Simulation summary

Calculations on cobalt nickel titanium oxide (CoNiTi2O6) (space group R3) with PBEsol+U (remark: not the ground state; doubtful: it includes the strain energy of another functional's geometry) yield an energy relative to the composition-weighted average of CoTiO3 and NiTiO3 in their R-3 forms of -2.333 meV/atom.